We ran r²SCAN+rVV10 on Rb2SnSb2Se6 in P-3, No. 147 and found that its energy above hull is 6 meV/atom, its cohesive energy is 3.17 eV/atom, its density is 4.76 g/cm³ and its formation energy with spin-orbit coupling is -0.715 eV/atom.